formula & space group & case & theory & E$_{vac}$ − E$_{F}$ [eV] \\
\hline
Ru$_{2}$PAs & Pmc2$_{1}$, No. 26 & (010) facet, 19.5 Å film & DFT-PBE & 4.18 \\